## gas-phase reaction HfCpCl3 + Si(NH2)4 → Hf(NH2)Cl3 + Si(NH2)3(cyclo[CHCHCHCHCH]), second reactant: a molecular model of an amino group; surface modeled: silicon nitride
CCSD(T)//ωB97X-D3(BJ) results
remark: not checked against measurements
reaction enthalpy at 298 K: 147.1 kJ/mol

## α-quartz SiO2 in P3221, point defect Al(Si), net spin 2 μB at charge +1 and 1 μB at charge 0
HISS results
remark: this method missed its lab check
transition level above valence band (+1/0): 0.74 eV
transition level below conduction band (+1/0): 8.24 eV